1. PbZrS3 [Pnma], element: S: r2SCAN mean screening shift of the S 2p3/2 core level 0.23 eV
2. WOBr4 [I4]: r2SCAN+rVV10 magnetic moment per atom 0.0 μB/atom